## TaLaAs [P4/nmm, no. 129]
PET-MAD-S 1.6 (machine-learned potential) results
heat of formation: -0.86 eV per atom